{"formula": "amorphous Ga-Zn-O with Ga:Zn = 1:1", "case": "O atom (bonded to 1 Ga and 2 Zn; 3.56 Å from the defect) at interstitial H (charge +1; as a hydroxyl; nearest metals Zn at 2.4 Å, Zn at 2.5 Å, Zn at 2.5 Å, Ga at 3.0 Å and Zn at 3.0 Å)", "xc": "LAK on r2SCAN geometries", "remark": "such values missed their lab check; a learned potential made the glass", "¹⁷O quadrupolar coupling constant C_Q [MHz]": 3.19}
{"formula": "amorphous Ga-Zn-O with Ga:Zn = 2:1", "case": "O atom (neighbours Ga at 1.86 Å (which has 4 O), Ga at 1.87 Å (4 O), Ga at 1.88 Å (4 O); 3.59 Å from the defect) at an O vacancy holding one H (charge +1; as H on metal; the missing O was bonded to 2 Ga and 1 Zn; nearest metals Zn at 1.7 Å, Ga at 1.8 Å, Ga at 3.1 Å, Ga at 3.3 Å and Ga at 3.3 Å)", "xc": "HSE06 on r2SCAN geometries", "remark": "such values missed their lab check; a learned potential made the glass", "¹⁷O quadrupolar coupling constant C_Q [MHz]": 5.82, "η (EFG)": 0.16}
{"formula": "amorphous In-Ga-O with In:Ga = 1:2", "case": "O atom (bonded to 3 Ga; 2.63 Å from the defect) at interstitial H (charge -1; as a hydroxyl; nearest metals Ga at 2.4 Å, Ga at 2.4 Å, Ga at 2.5 Å, In at 2.6 Å and Ga at 3.1 Å)", "xc": "DFT-r2SCAN", "remark": "such values missed their lab check; a learned potential made the glass; metals trap two of the electrons, and in HSE06 such forms are almost never as stable as charge +1; includes a lasting rearrangement of the glass", "¹⁷O quadrupolar coupling constant C_Q [MHz]": 5.52, "η (EFG)": 0.56}
{"formula": "amorphous In-Ga-O with In:Ga = 1:5", "case": "O atom (neighbours Ga at 1.84 Å (which has 4 O), Ga at 1.88 Å (4 O), In at 2.26 Å (6 O); 3.8 Å from the defect) at an O vacancy holding one H (charge +1; as H on metal; the missing O was bonded to 3 Ga; nearest metals Ga at 1.5 Å, Ga at 1.9 Å, Ga at 3.4 Å, Ga at 3.6 Å and Ga at 3.6 Å)", "xc": "DFT-r2SCAN", "remark": "such values missed their lab check; a learned potential made the glass; includes a lasting rearrangement of the glass; the sign means little, as η is near 1", "¹⁷O quadrupolar coupling constant C_Q [MHz]": 3.98, "η (EFG)": 0.98}
{"formula": "non-crystalline Ga2O3", "case": "O atom (neighbours Ga at 1.88 Å (which has 4 O), Ga at 1.91 Å (4 O), Ga at 2.20 Å (5 O), Ga at 2.20 Å (6 O); 3.96 Å from the defect) at an O vacancy holding one H (charge +1; as H on metal; the missing O was bonded to 3 Ga; nearest metals Ga at 1.8 Å, Ga at 2.1 Å, Ga at 2.4 Å, Ga at 3.2 Å and Ga at 3.5 Å)", "xc": "LAK on r2SCAN geometries", "remark": "such values missed their lab check; a learned potential made the glass", "¹⁷O quadrupolar coupling constant C_Q [MHz]": -4.63, "η (EFG)": 0.33}
{"formula": "amorphous InGaZnO_x (In/Ga/Zn molar ratio 1/2/1)", "case": "O atom (bonded to 1 In and 2 Ga at 1.83 to 2.08 Å), no defects, quench #6", "xc": "DFT-r2SCAN", "remark": "such values missed their lab check; a learned potential made the glass", "¹⁷O quadrupolar coupling constant C_Q [MHz]": 4.90, "η (EFG)": 0.26}
{"formula": "amorphous In-Ga-Zn oxide (In:Ga:Zn = 1:1:2)", "case": "O atom (bonded to 4 Zn; 2.87 Å from the defect) at an O vacancy holding two H (charge 0; as two H on metals; the missing O was bonded to 1 In, 1 Ga and 2 Zn; nearest metals In at 2.1 Å, Zn at 2.1 Å, Zn at 2.1 Å, Ga at 2.5 Å and Zn at 3.4 Å)", "xc": "HSE06 on r2SCAN geometries", "remark": "such values missed their lab check; a learned potential made the glass", "¹⁷O quadrupolar coupling constant C_Q [MHz]": 2.34}
{"formula": "amorphous InGaZnO_x (In/Ga/Zn molar ratio 1/1/4)", "case": "O atom (bonded to 2 In and 2 Zn; 2.34 Å from the defect) at interstitial H (charge -1; as H on metal; nearest metals In at 1.8 Å, In at 2.1 Å, Zn at 2.2 Å, Zn at 2.4 Å and Zn at 3.2 Å)", "xc": "HSE06 on r2SCAN geometries", "remark": "such values missed their lab check; a learned potential made the glass; usually not the lowest form at this charge; the sign means little, as η is near 1", "¹⁷O quadrupolar coupling constant C_Q [MHz]": -2.29}